DFT results

We ran DFT-r2SCAN on AlSiCN (#156) (ε_biax = -1.5% in the (11-20) plane) and found that its relative change in the (11-20) interplanar spacing is 0.704 %.